Computed values

| crystal | symmetry | functional | remark | mean nearest-neighbour distance [angstrom] | a [angstrom] | c lattice constant [angstrom] |
|---|---|---|---|---|---|---|
| MnFe3In4 | P4/mmm | DFT (PBEsol) | doubtful | 2.760 | 2.948 | 14.58 |